| Formula | Symmetry | Theory | r2SCAN resistivity of a square wire of width 8 nm at 300 K [uOhm cm] |
|---|---|---|---|
| orthorhombic PdZnIn | Cmcm | r2SCAN | 20.9 |